Relaxed structures from a DFT study of an As vacancy near the interface of HfO2 on Ga-terminated GaAs(001)

They can include metastable forms and reference structures, such as a clean host or a free molecule. Learned potentials proposed many of the starting structures, and made any amorphous part.

A periodic cell (As39Ga48H2Hf38O87, charge +1), relaxed in r2SCAN:
214
Lattice="11.3358 0 0 0 11.3358 0 0.2078 -0.655 27.7449" pbc="T T T"
Ga 8.309 0.359 0.236
Ga 5.523 8.315 0.228
Ga 3.371 10.859 0.194
Ga 5.917 2.681 0.43
Ga 11.064 3.055 0.366
Ga 2.522 5.537 0.447
Ga 0.406 8.161 0.573
Ga 8.689 5.585 0.767
As 7.197 9.775 1.543
As 4.347 1.28 1.654
As 4.218 6.884 1.746
As 9.943 1.375 1.752
As 1.674 9.829 1.759
As 1.348 4.066 1.896
As 7.164 4.15 1.936
As 10.132 7.038 2.013
Ga 2.912 2.648 3.143
Ga 0.123 11.246 3.08
Ga 5.805 11.178 3.066
Ga 5.713 5.61 3.21
Ga 2.913 8.339 3.232
Ga 8.601 8.529 3.17
Ga 8.59 2.717 3.285
Ga 0.113 5.554 3.39
As 1.493 1.279 4.595
As 7.16 1.258 4.608
As 4.314 4.126 4.569
As 7.177 7.04 4.581
As 4.363 9.807 4.569
As 10.05 9.882 4.595
As 9.982 4.131 4.716
As 1.548 6.979 4.731
Ga 8.616 -0.088 6.041
Ga 0.083 2.681 6.049
Ga 5.745 2.729 5.968
Ga 8.565 5.613 6.04
Ga 0.084 8.43 6.046
Ga 5.78 8.439 6.015
Ga 2.903 11.173 6
Ga 2.975 5.528 6.052
As 4.377 1.279 7.391
As 1.502 4.155 7.437
As 10.002 7.005 7.45
As 7.18 9.841 7.448
As 10.005 1.311 7.507
As 7.175 4.109 7.458
As 4.341 7.005 7.464
As 1.506 9.8 7.504
Ga 2.743 2.501 8.644
Ga 6.005 5.801 8.714
Ga 8.594 8.433 8.847
Ga 5.782 -0.079 8.889
Ga 11.393 -0.133 8.922
Ga 0.084 5.575 8.859
Ga 2.912 8.375 8.95
Ga 8.589 2.712 8.95
As 1.547 1.306 10.314
As 7.027 1.435 10.346
As 10.023 4.186 10.301
As 1.613 6.785 10.303
As 4.368 9.84 10.292
As 9.928 9.811 10.326
As 7.22 7.052 10.363
Ga 5.444 3.049 11.588
Ga 11.393 8.258 11.597
Ga 2.999 -0.07 11.749
Ga 0.2 2.82 11.67
Ga 3.159 5.238 11.672
Ga 8.411 -0.104 11.802
Ga 8.615 5.585 11.757
Ga 5.745 8.46 11.774
As 10.081 1.353 12.895
As 1.502 9.696 12.863
As 4.34 6.933 13.009
As 4.384 1.438 13.145
As 7.113 4.215 13.096
As 1.565 4.111 13.246
As 9.969 7.011 13.186
As 7.039 9.802 13.353
Ga 11.15 10.876 14.065
Ga 8.569 2.639 14.237
Ga 2.799 8.268 14.357
Ga 5.594 5.511 14.511
Ga 0.299 5.838 14.501
Ga 5.999 0.358 14.667
Ga 3.263 2.989 14.679
Ga 8.682 8.5 14.724
O 7.618 1.228 14.894
O 9.799 9.954 14.944
O 1.655 6.985 15.08
O 4.298 4.402 15.321
H 3.482 9.217 15.363
O 0.558 -0.135 15.723
O 9.011 2.993 16.03
O 3.125 2.036 16.202
O 11.109 5.419 16.244
O 5.937 6.114 16.214
O 8.207 7.821 16.398
O 5.812 0.875 16.459
O 10.894 8.11 16.497
O 5.482 9.141 16.868
Hf 1.649 0.91 17.023
Hf 7.827 1.457 17.014
Hf 10.471 10.181 16.957
O 0.76 2.759 17.119
O 3.321 -0.224 17.164
O 8.749 -0.199 17.204
Hf 1.418 7.018 17.15
O 3.481 7.276 17.201
Hf 10.399 3.82 17.271
Hf 4.231 5.256 17.281
Hf 6.377 7.596 17.541
O 2.199 5.137 17.626
O 1.679 8.997 17.781
Hf 9.716 7.335 17.908
Hf 3.778 9.337 17.925
Hf 4.546 1.387 17.957
O 11.364 0.283 18.182
O 4.074 3.471 18.284
O 9.262 5.314 18.297
O 6.544 1.96 18.633
O 9.161 2.328 18.552
O 5.344 6.051 18.74
Hf 1.98 3.543 18.849
O 10.294 9.162 18.75
O 0.204 6.935 18.868
O 7.909 7.816 18.929
O 2.474 1.514 18.959
O 4.908 -0.167 19.192
O 11.258 3.845 19.183
O 5.048 8.444 19.379
Hf 0.874 8.961 19.669
Hf 10.586 1.137 19.847
O 2.719 10.056 20.03
O 2.539 7.326 20.055
Hf 9.623 4.704 20.186
Hf 7.649 2.122 20.299
O 8.823 0.452 20.433
O 2.28 4.588 20.568
Hf 4.515 6.744 20.551
O 0.218 10.742 20.663
O 7.712 4.119 20.83
Hf 4.885 9.983 20.815
Hf 7.921 8.047 20.874
O 0.798 1.876 21.048
Hf 2.298 0.423 21.131
O 9.725 2.748 21.08
O 9.269 6.538 21.098
O 5.038 4.743 21.311
O 6.771 9.69 21.34
O 6.438 6.802 21.37
O 11.154 5.081 21.537
Hf 1.45 6.387 21.489
O 0.449 8.173 21.524
O 9.25 9.401 21.637
O 3.49 2.169 21.696
O 6.723 1.161 21.81
O 4.37 8.346 21.969
O 4.139 -0.084 22.151
Hf 3.393 4.053 22.22
Hf 8.081 -0.37 22.285
Hf 11.26 3.12 22.449
Hf 6.685 4.957 22.43
O 3.227 6.209 22.434
Hf 11.071 9.856 22.63
O 1.619 10.749 22.752
Hf 10.041 6.314 23.084
O 9.912 0.199 23.156
O 1.637 3.886 23.223
O 7.985 6.267 23.337
Hf 4.723 1.46 23.379
O 9.908 4.244 23.546
O 0.688 6.423 23.53
O 6.377 3.061 23.571
O 10.109 8.318 23.737
Hf 4.159 7.64 23.856
O 0.344 1.971 24.027
O 5.574 5.647 24.055
O 7.688 10.282 24.112
O 3.919 3.41 24.188
O 4.357 9.777 24.438
O 2.993 1.109 24.5
O 2.302 8.298 24.541
O 6.048 8.01 24.563
Hf 2.422 10.387 24.695
O 5.903 0.718 24.837
O 11.501 10.224 24.779
Hf 10.559 0.708 25.143
Hf 1.93 2.916 25.075
O 3.345 6.123 25.238
O 9.143 2.159 25.314
Hf 7.136 2.363 25.324
O 9.627 6.289 25.298
Hf 7.398 6.537 25.287
Hf 6.178 9.867 25.296
Hf 1.399 6.57 25.415
O 7.762 4.403 25.525
Hf 9.861 4.256 25.569
O 0.617 4.57 25.586
Hf 9.897 8.79 25.634
Hf 4.756 4.697 25.681
O 7.985 8.353 26.141
O 0.52 1.792 26.461
O 9.585 10.672 26.485
O 5.738 3.066 26.649
O 11.426 7.917 26.56
O 2.471 10.628 26.619
O 3.101 3.867 26.659
O 5.856 6.238 26.699
O 7.305 0.912 27.218
O 5.09 9.265 27.178
H 8.223 5.926 27.514
O 1.776 6.301 27.528
O 10.033 3.735 27.583

A periodic cell (As39Ga48H2Hf38O87, charge +3), relaxed in r2SCAN:
214
Lattice="11.3358 0 0 0 11.3358 0 0.2078 -0.655 27.7449" pbc="T T T"
Ga 8.325 0.362 0.235
Ga 5.536 8.306 0.212
Ga 3.389 10.857 0.189
Ga 5.938 2.685 0.431
Ga 11.078 3.059 0.355
Ga 2.532 5.534 0.436
Ga 0.425 8.166 0.571
Ga 8.702 5.582 0.77
As 7.214 9.77 1.534
As 4.367 1.284 1.656
As 4.234 6.884 1.75
As 9.966 1.38 1.757
As 1.699 9.826 1.773
As 1.365 4.068 1.898
As 7.199 4.14 1.96
As 10.155 7.032 2.017
Ga 0.157 -0.072 3.086
Ga 2.947 2.661 3.148
Ga 5.833 11.179 3.059
Ga 5.721 5.596 3.213
Ga 8.617 8.531 3.161
Ga 8.646 2.721 3.315
Ga 2.94 8.345 3.254
Ga 0.139 5.554 3.399
As 1.538 1.295 4.606
As 7.191 1.255 4.598
As 4.336 4.125 4.593
As 7.198 7.027 4.559
As 4.388 9.83 4.576
As 10.08 9.878 4.577
As 1.583 6.96 4.747
As 10.07 4.115 4.762
Ga 8.654 -0.086 6.032
Ga 5.76 2.689 5.987
Ga 8.594 5.607 6.026
Ga 0.11 8.433 6.04
Ga 5.795 8.43 5.998
Ga 2.95 -0.104 6.051
Ga 2.958 5.482 6.113
Ga 0.225 2.712 6.156
As 7.207 4.097 7.431
As 4.352 7.009 7.447
As 10.041 6.984 7.43
As 7.229 9.799 7.4
As 4.389 1.32 7.457
As 10.055 1.315 7.482
As 1.529 9.818 7.481
As 1.721 4.043 7.636
Ga 6.055 5.826 8.648
Ga 5.817 -0.124 8.82
Ga 0.115 5.498 8.81
Ga 0.124 -0.078 8.927
Ga 8.626 2.706 8.927
Ga 2.947 8.422 8.932
Ga 8.634 8.422 8.851
Ga 3.366 2.776 9.228
As 1.461 6.938 10.233
As 7.135 1.305 10.273
As 1.635 1.357 10.262
As 10.029 4.18 10.286
As 7.227 7.054 10.337
As 4.364 9.877 10.275
As 9.928 9.87 10.288
Ga 5.42 2.744 11.355
Ga 0.19 2.762 11.644
Ga 11.285 8.329 11.605
Ga 5.736 8.489 11.741
Ga 2.908 -0.09 11.773
Ga 8.436 -0.137 11.814
Ga 8.566 5.544 11.761
Ga 2.608 5.747 12.006
As 10.06 1.355 12.907
As 6.982 4.125 12.948
As 1.457 9.667 12.889
As 4.358 6.989 13.048
As 4.332 1.403 13.111
As 9.895 7.011 13.167
As 1.417 4.094 13.309
As 7.018 9.803 13.334
Ga 11.119 10.875 14.091
Ga 8.494 2.637 14.22
Ga 2.77 8.284 14.429
Ga 5.588 5.451 14.496
Ga 0.184 5.895 14.587
Ga 5.961 0.361 14.683
Ga 3.236 3.003 14.66
Ga 8.648 8.503 14.747
O 7.596 1.194 14.869
O 9.761 9.949 14.941
O 1.632 6.963 15.084
O 4.258 4.405 15.287
H 3.459 9.281 15.37
O 0.535 -0.155 15.733
O 8.942 3.016 15.999
O 3.083 2.015 16.137
O 5.928 6.091 16.18
O 11.024 5.455 16.302
O 5.779 0.9 16.448
O 8.188 7.797 16.387
O 10.889 8.115 16.487
O 5.469 9.137 16.858
Hf 1.624 0.913 17.02
Hf 7.802 1.455 17.016
Hf 10.442 10.177 16.979
O 0.727 2.763 17.089
O 3.306 -0.217 17.153
O 8.714 -0.206 17.192
Hf 1.416 7.026 17.182
O 3.478 7.279 17.175
Hf 10.348 3.787 17.289
Hf 4.213 5.253 17.27
Hf 6.354 7.584 17.538
O 2.183 5.137 17.617
O 1.682 8.998 17.793
Hf 9.712 7.304 17.893
Hf 3.776 9.357 17.942
Hf 4.524 1.378 17.973
O 11.339 0.282 18.181
O 4.054 3.461 18.248
O 9.235 5.296 18.314
O 9.15 2.32 18.52
O 6.529 1.937 18.639
O 5.328 6.041 18.72
O 10.28 9.145 18.748
Hf 1.956 3.548 18.848
O 2.457 1.522 18.936
O 0.194 6.931 18.869
O 7.901 7.799 18.906
O 4.888 -0.195 19.175
O 11.241 3.831 19.179
O 5.05 8.434 19.374
Hf 0.867 8.96 19.681
Hf 10.583 1.127 19.86
O 2.532 7.319 20.046
O 2.711 10.054 20.038
Hf 9.611 4.704 20.201
Hf 7.636 2.114 20.31
O 8.812 0.449 20.427
O 2.278 4.582 20.56
Hf 4.511 6.736 20.552
O 0.211 10.739 20.666
O 7.706 4.111 20.834
Hf 4.883 9.97 20.826
Hf 7.921 8.048 20.855
O 0.798 1.872 21.049
O 9.719 2.739 21.073
O 9.264 6.54 21.1
Hf 2.292 0.414 21.152
O 5.035 4.74 21.303
O 6.771 9.687 21.336
O 6.441 6.8 21.357
O 11.153 5.078 21.537
Hf 1.449 6.381 21.493
O 0.447 8.167 21.528
O 9.249 9.396 21.637
O 3.492 2.159 21.693
O 6.717 1.158 21.817
O 4.368 8.337 21.966
O 4.141 -0.092 22.155
Hf 3.393 4.043 22.215
Hf 8.082 -0.377 22.287
Hf 11.259 3.117 22.45
Hf 6.682 4.959 22.427
O 3.228 6.203 22.429
Hf 11.066 9.848 22.639
O 1.617 10.739 22.76
Hf 10.04 6.317 23.084
O 9.914 0.197 23.153
O 1.636 3.882 23.218
O 7.985 6.26 23.338
Hf 4.727 1.453 23.385
O 9.909 4.245 23.547
O 0.688 6.42 23.532
O 6.38 3.066 23.578
O 10.105 8.315 23.742
Hf 4.162 7.632 23.859
O 0.348 1.968 24.028
O 5.573 5.649 24.052
O 7.697 10.276 24.114
O 3.92 3.403 24.185
O 4.36 9.773 24.444
O 2.996 1.101 24.503
O 2.306 8.292 24.545
O 6.051 8.007 24.563
Hf 2.425 10.38 24.703
O 5.912 0.718 24.843
O 11.499 10.217 24.784
Hf 10.561 0.704 25.139
Hf 1.933 2.91 25.071
O 3.349 6.114 25.238
O 9.15 2.16 25.319
Hf 7.144 2.366 25.322
O 9.627 6.291 25.305
Hf 7.402 6.536 25.282
Hf 6.186 9.863 25.294
Hf 1.404 6.566 25.412
O 7.768 4.406 25.537
Hf 9.867 4.256 25.566
O 0.623 4.567 25.591
Hf 9.898 8.783 25.641
Hf 4.761 4.687 25.672
O 7.982 8.351 26.152
O 0.529 1.787 26.461
O 9.595 10.668 26.493
O 11.431 7.913 26.569
O 2.472 10.618 26.632
O 5.751 3.066 26.661
O 3.112 3.859 26.661
O 5.859 6.232 26.7
O 7.322 0.913 27.232
O 5.107 9.265 27.19
H 8.219 5.936 27.549
O 1.796 6.308 27.535
O 10.044 3.736 27.59

A periodic cell (As39Ga48H2Hf38O87, charge +3), relaxed in r2SCAN:
214
Lattice="11.3358 0 0 0 11.3358 0 0.2078 -0.655 27.7449" pbc="T T T"
Ga 8.313 0.381 0.24
Ga 5.528 8.325 0.213
Ga 3.379 10.88 0.181
Ga 5.919 2.7 0.425
Ga 11.058 3.079 0.361
Ga 2.518 5.561 0.44
Ga 0.406 8.189 0.565
Ga 8.68 5.603 0.759
As 7.19 9.797 1.543
As 4.346 1.305 1.653
As 9.937 1.408 1.768
As 4.209 6.926 1.757
As 1.678 9.859 1.757
As 1.344 4.094 1.897
As 7.159 4.172 1.944
As 10.127 7.058 2.005
Ga 0.137 -0.053 3.083
Ga 2.925 2.688 3.144
Ga 5.803 11.203 3.071
Ga 5.694 5.627 3.212
Ga 8.597 8.552 3.163
Ga 8.588 2.744 3.307
Ga 2.919 8.397 3.257
Ga 0.113 5.582 3.388
As 1.508 1.325 4.598
As 7.132 1.296 4.619
As 4.311 4.153 4.589
As 7.154 7.071 4.559
As 4.34 9.901 4.609
As 10.043 9.917 4.576
As 9.993 4.159 4.722
As 1.545 7.011 4.72
Ga 8.608 -0.061 6.031
Ga 5.695 2.715 6.032
Ga 8.546 5.636 6.019
Ga 0.088 8.475 6.032
Ga 5.763 8.473 6.006
Ga 2.938 -0.009 6.116
Ga 0.131 2.72 6.087
Ga 2.929 5.533 6.071
As 7.171 4.126 7.445
As 4.319 7.037 7.433
As 9.959 7.059 7.394
As 7.152 9.884 7.427
As 10.014 1.333 7.476
As 1.526 4.152 7.489
As 1.505 9.857 7.479
As 4.26 1.518 7.6
Ga 6.028 5.865 8.644
Ga 5.702 -0.046 8.848
Ga 11.378 5.611 8.771
Ga 8.587 8.476 8.843
Ga 0.102 -0.067 8.927
Ga 8.634 2.753 8.928
Ga 2.896 8.411 8.929
Ga 2.994 3.138 9.253
As 1.498 6.868 10.221
As 7.2 1.264 10.274
As 1.595 1.373 10.251
As 10.06 4.187 10.275
As 7.228 7.069 10.33
As 4.364 9.84 10.278
As 9.966 9.823 10.294
Ga 2.929 5.103 11.316
Ga 11.371 8.279 11.595
Ga 2.933 -0.088 11.713
Ga 0.175 2.727 11.688
Ga 8.642 5.579 11.719
Ga 8.467 -0.247 11.829
Ga 5.708 8.398 11.791
Ga 6.013 2.472 11.977
As 4.259 6.705 12.74
As 10.073 1.272 12.907
As 1.523 9.653 12.874
As 4.336 1.305 13.217
As 1.553 4.082 13.165
As 7.204 4.23 13.158
As 9.979 6.985 13.167
As 7.035 9.716 13.372
Ga 11.173 10.819 14.096
Ga 2.868 8.11 14.24
Ga 8.622 2.576 14.283
Ga 5.502 5.51 14.464
Ga 0.32 5.797 14.491
Ga 3.231 2.999 14.669
Ga 6.001 0.237 14.77
Ga 8.73 8.437 14.772
O 7.564 1.229 14.9
O 9.787 9.933 14.946
O 1.662 6.959 15.055
H 3.815 8.966 15.101
O 4.264 4.392 15.301
O 0.559 -0.162 15.739
O 9.034 2.943 16.049
O 3.109 1.986 16.134
O 5.847 6.183 16.134
O 11.112 5.377 16.204
O 8.182 7.782 16.409
O 5.818 0.813 16.515
O 10.853 8.086 16.495
O 5.447 9.169 16.895
Hf 1.647 0.901 17.035
Hf 10.469 10.172 16.986
Hf 7.825 1.442 17.052
O 0.782 2.76 17.115
Hf 1.389 7.034 17.146
O 3.32 -0.236 17.172
O 8.739 -0.221 17.2
O 3.443 7.312 17.202
Hf 10.412 3.805 17.283
Hf 4.198 5.275 17.269
Hf 6.342 7.611 17.536
O 2.181 5.155 17.629
O 1.637 9.017 17.774
Hf 9.687 7.331 17.943
Hf 4.542 1.373 17.992
Hf 3.74 9.339 17.984
O 11.346 0.294 18.184
O 4.057 3.472 18.238
O 9.269 5.304 18.292
O 9.157 2.318 18.56
O 6.538 1.961 18.651
O 5.326 6.059 18.709
O 10.281 9.158 18.766
Hf 1.979 3.548 18.854
O 0.192 6.931 18.855
O 7.878 7.828 18.93
O 2.48 1.517 18.952
O 4.893 -0.15 19.237
O 11.258 3.835 19.184
O 5.047 8.445 19.396
Hf 0.867 8.954 19.688
Hf 10.58 1.129 19.867
O 2.713 10.049 20.021
O 2.526 7.335 20.056
Hf 9.62 4.699 20.191
Hf 7.642 2.119 20.325
O 8.812 0.448 20.445
O 2.288 4.593 20.566
Hf 4.506 6.742 20.559
O 0.218 10.736 20.665
O 7.712 4.119 20.837
Hf 4.892 9.978 20.849
Hf 7.913 8.049 20.883
Hf 2.299 0.421 21.14
O 0.802 1.874 21.052
O 9.724 2.743 21.086
O 9.267 6.542 21.079
O 5.037 4.742 21.303
O 6.428 6.801 21.363
O 6.767 9.684 21.382
O 11.152 5.081 21.533
Hf 1.45 6.382 21.5
O 0.432 8.162 21.531
O 9.246 9.401 21.648
O 3.494 2.166 21.695
O 6.718 1.156 21.831
O 4.357 8.341 21.975
O 4.129 -0.09 22.171
Hf 3.397 4.049 22.222
Hf 8.086 -0.37 22.307
Hf 6.681 4.962 22.43
O 3.231 6.206 22.434
Hf 11.261 3.121 22.454
Hf 11.069 9.856 22.64
O 1.617 10.746 22.754
Hf 10.04 6.325 23.077
O 9.922 0.211 23.151
O 1.637 3.891 23.221
O 7.985 6.28 23.326
Hf 4.722 1.459 23.388
O 9.908 4.255 23.543
O 0.687 6.421 23.531
O 6.373 3.073 23.573
O 10.111 8.321 23.745
Hf 4.161 7.641 23.866
O 0.349 1.98 24.038
O 5.572 5.66 24.056
O 7.728 10.285 24.147
O 3.917 3.415 24.194
O 2.994 1.113 24.509
O 2.299 8.303 24.54
O 4.359 9.777 24.452
O 6.057 8.021 24.555
Hf 2.424 10.392 24.695
O 5.915 0.72 24.837
O 11.496 10.231 24.783
Hf 10.56 0.715 25.146
Hf 1.93 2.925 25.079
O 3.342 6.128 25.242
O 9.145 2.17 25.314
Hf 7.14 2.374 25.319
O 9.62 6.297 25.298
Hf 7.399 6.544 25.279
Hf 6.189 9.871 25.299
Hf 1.395 6.584 25.412
O 7.76 4.415 25.528
Hf 9.863 4.266 25.561
O 0.618 4.579 25.593
Hf 9.883 8.805 25.638
Hf 4.756 4.703 25.678
O 7.975 8.357 26.161
O 0.518 1.803 26.471
O 9.595 10.685 26.505
O 5.74 3.076 26.65
O 11.415 7.929 26.562
O 2.459 10.631 26.624
O 3.107 3.879 26.671
O 5.853 6.25 26.701
O 7.311 0.932 27.231
O 5.102 9.286 27.187
H 8.201 5.95 27.529
O 1.779 6.329 27.534
O 10.025 3.754 27.588

A periodic cell (As39Ga48H2Hf38O87, charge -1), relaxed in r2SCAN:
214
Lattice="11.3358 0 0 0 11.3358 0 0.2078 -0.655 27.7449" pbc="T T T"
Ga 3.38 10.868 0.233
Ga 8.307 0.364 0.261
Ga 5.518 8.318 0.264
Ga 11.069 3.056 0.395
Ga 5.923 2.682 0.462
Ga 2.526 5.552 0.48
Ga 0.411 8.164 0.602
Ga 8.698 5.587 0.795
As 7.192 9.776 1.571
As 4.366 1.271 1.7
As 9.937 1.385 1.776
As 4.208 6.907 1.788
As 1.682 9.834 1.787
As 1.363 4.065 1.916
As 7.157 4.162 1.959
As 10.14 7.037 2.042
Ga 0.136 -0.073 3.123
Ga 2.943 2.671 3.199
Ga 8.59 8.518 3.211
Ga 5.803 11.147 3.155
Ga 8.578 2.727 3.331
Ga 5.688 5.6 3.261
Ga 2.923 8.384 3.316
Ga 0.129 5.551 3.435
As 1.524 1.293 4.623
As 7.145 7.04 4.61
As 10.05 9.886 4.605
As 7.138 1.269 4.652
As 4.317 4.133 4.652
As 9.986 4.136 4.745
As 4.365 9.814 4.714
As 1.574 6.975 4.775
Ga 8.6 -0.095 6.06
Ga 0.124 2.702 6.08
Ga 5.738 2.713 6.101
Ga 8.526 5.6 6.064
Ga 0.102 8.444 6.061
Ga 2.952 -0.029 6.156
Ga 2.98 5.549 6.186
Ga 5.734 8.322 6.168
As 9.943 7.054 7.413
As 10.062 1.275 7.474
As 1.485 4.146 7.497
As 7.188 4.13 7.502
As 1.543 9.799 7.513
As 7.134 9.858 7.462
As 4.254 1.523 7.639
As 4.451 6.792 7.709
Ga 11.348 5.605 8.772
Ga 0.105 -0.126 8.935
Ga 5.718 -0.018 8.861
Ga 8.658 2.703 8.862
Ga 2.962 8.341 8.926
Ga 8.542 8.438 8.856
Ga 2.88 3.144 9.294
Ga 5.861 5.194 9.341
As 1.462 6.887 10.225
As 1.554 1.334 10.269
As 7.168 1.359 10.268
As 10.022 4.195 10.287
As 7.225 7.028 10.327
As 9.914 9.827 10.293
As 4.367 9.852 10.296
Ga 5.866 3.22 11.293
Ga 2.798 5.07 11.324
Ga 0.147 2.742 11.636
Ga 11.38 8.351 11.585
Ga 3.019 0.017 11.717
Ga 8.676 5.68 11.738
Ga 5.72 8.377 11.725
Ga 8.404 -0.167 11.782
As 4.232 6.701 12.723
As 10.052 1.299 12.887
As 4.503 1.655 12.922
As 1.56 9.722 12.863
As 7.231 4.289 13.127
As 1.468 4.066 13.235
As 10.004 7.079 13.196
As 6.951 9.794 13.342
Ga 11.165 10.85 14.047
Ga 8.621 2.653 14.224
Ga 2.857 8.123 14.182
Ga 5.524 5.513 14.408
Ga 0.288 5.834 14.486
Ga 5.984 0.48 14.556
Ga 3.281 2.998 14.571
Ga 8.642 8.539 14.68
O 7.626 1.267 14.889
O 9.782 9.974 14.949
O 1.68 6.953 15.066
H 3.737 8.956 15.144
O 4.279 4.406 15.301
O 0.537 -0.122 15.722
O 9.044 2.984 16.042
O 3.105 2.005 16.081
O 5.868 6.191 16.113
O 11.08 5.467 16.263
O 5.787 0.928 16.396
O 8.213 7.827 16.375
O 10.918 8.145 16.489
O 5.49 9.172 16.891
Hf 10.454 10.206 16.942
Hf 1.649 0.938 16.98
Hf 7.81 1.471 16.988
O 3.309 -0.222 17.142
O 0.781 2.799 17.106
Hf 1.423 7.057 17.116
O 8.726 -0.181 17.209
Hf 4.216 5.285 17.227
O 3.477 7.314 17.209
Hf 10.407 3.843 17.266
Hf 6.384 7.601 17.487
O 2.196 5.173 17.622
O 1.684 9.023 17.787
Hf 4.54 1.386 17.912
Hf 9.727 7.335 17.869
Hf 3.784 9.36 17.939
O 11.35 0.32 18.166
O 4.062 3.476 18.212
O 9.264 5.319 18.305
O 6.526 1.949 18.622
O 9.139 2.35 18.571
O 5.351 6.053 18.697
O 10.283 9.168 18.737
Hf 1.988 3.562 18.826
O 2.475 1.535 18.926
O 0.21 6.956 18.856
O 7.913 7.796 18.904
O 4.895 -0.177 19.165
O 11.258 3.834 19.187
O 5.049 8.443 19.388
Hf 0.858 8.961 19.656
Hf 10.591 1.154 19.839
O 2.718 10.058 20.037
O 2.547 7.323 20.063
Hf 9.621 4.699 20.188
Hf 7.648 2.119 20.279
O 8.832 0.456 20.43
Hf 4.523 6.744 20.529
O 2.286 4.587 20.566
O 0.216 10.746 20.658
O 7.708 4.112 20.832
Hf 7.925 8.044 20.844
Hf 4.888 9.987 20.81
Hf 2.294 0.419 21.139
O 0.801 1.873 21.056
O 9.728 2.751 21.093
O 9.262 6.532 21.108
O 5.04 4.743 21.308
O 6.78 9.691 21.311
O 6.449 6.796 21.359
O 11.155 5.084 21.537
Hf 1.453 6.389 21.491
O 0.452 8.177 21.524
O 9.253 9.393 21.632
O 3.488 2.171 21.702
O 6.726 1.154 21.796
O 4.381 8.344 21.965
O 4.144 -0.081 22.149
Hf 3.395 4.055 22.224
Hf 8.081 -0.372 22.275
Hf 6.684 4.953 22.437
O 3.228 6.21 22.437
Hf 11.262 3.123 22.454
Hf 11.071 9.857 22.631
O 1.619 10.748 22.755
Hf 10.039 6.314 23.093
O 9.906 0.187 23.167
O 1.638 3.889 23.226
O 7.981 6.258 23.35
Hf 4.719 1.462 23.391
O 0.686 6.426 23.535
O 6.373 3.047 23.577
O 9.914 4.247 23.555
O 10.112 8.324 23.744
Hf 4.152 7.641 23.855
O 0.341 1.973 24.032
O 5.57 5.635 24.06
O 7.654 10.283 24.092
O 3.915 3.41 24.196
O 4.352 9.775 24.434
O 2.988 1.109 24.504
O 2.297 8.301 24.545
O 6.037 8 24.573
Hf 2.418 10.389 24.714
O 11.508 10.231 24.788
O 5.889 0.717 24.853
Hf 1.925 2.925 25.087
Hf 10.559 0.713 25.161
O 3.342 6.13 25.238
O 9.14 2.16 25.315
Hf 7.128 2.355 25.347
O 9.629 6.289 25.301
Hf 7.394 6.534 25.302
Hf 6.166 9.859 25.306
Hf 1.396 6.571 25.43
O 7.759 4.398 25.529
Hf 9.854 4.256 25.585
O 0.615 4.571 25.585
Hf 9.902 8.793 25.646
Hf 4.751 4.701 25.702
O 7.987 8.356 26.129
O 0.517 1.796 26.47
O 9.575 10.675 26.485
O 11.426 7.922 26.574
O 2.498 10.627 26.63
O 5.731 3.067 26.662
O 3.093 3.882 26.665
O 5.852 6.238 26.709
O 7.314 0.929 27.22
O 5.091 9.263 27.181
H 8.249 5.915 27.506
O 1.767 6.299 27.53
O 10.038 3.735 27.588
